Simulation summary

r2SCAN ΔSCF on r2SCAN+rVV10 geometries gives an Al atom (in a molecule with no bond to the surface; bonded to 3 C) of intact adsorbed Al2Me6 on (0001)-oriented α-Al2O3 with its surface hydroxylated to 15.3 bridging OH per nm² (surface coverage 0.73 nm⁻²) (remark: its lab check passed, but had no case like this; partly dissociated, with a bond stretched by over 18%) a core-level Al 2p3/2 binding-energy shift (relative to the substrate's own line) of -0.68 eV, an initial-state part of the Al 2p3/2 shift (relative to the substrate's own line) of -0.72 eV and a final-state (screening) part of the Al 2p3/2 shift (relative to the substrate's own line) of 0.04 eV.

PBEsol ΔSCF on r2SCAN+rVV10 geometries predicts that a surface Al atom (bonded to 3 N, and to C of the adsorbate; level with the adsorbate-free surface's top heavy atom) beside intact adsorbed CF2 on bare AlN(10-10) (coverage 1.08 per nm²) (remark: its lab check passed, but had no case like this; at best metastable, as a reacted form is lower) has a core-level Al 2p3/2 binding-energy shift (relative to the substrate's own line) of 0.00 eV.